First-principles data

orthorhombic Sr3CaAu6Ag2 [F222, no. 22] | r2SCAN meta-GGA (remark: doubtful: the cell and its end members may not have kept one structure) | ΔH_mix relative to Sr2Au3Ag (Fmmm) and Ca2Au3Ag (Fmmm): 5.310 meV atom⁻¹